Simulation summary

formula, symmetry, method, total magnetic moment per atom [μB per atom]
Nb4LaO6, P4/mmm, DFT (r2SCAN), 0.00